Calculated properties

Formula; Symmetry; System; Functional; Mean outward shift of the defect site's first shell of neighbours [Å]; Largest shift of a host atom [Å]
CdZn7Se2Te6; Pmm2, orthorhombic; neutral missing Zn atom (site 4 of 5), 32-atom cell; r2SCAN; -0.062; 0.141
TiMo6Co; C2/m, monoclinic; neutral Co-on-Mo antisite defect (next to 2 Co, 10 Mo and 2 Ti), 24-atom cell; r2SCAN; -0.019; 0.054
CaInAlS4; Cmcm, orthorhombic; neutral In-on-Al antisite defect, 28-atom cell; r2SCAN; 0.184; 0.226
PtCu2Al; C2/m, monoclinic; neutral Cu-on-Al antisite defect, 36-atom cell; r2SCAN; -0.009; 0.069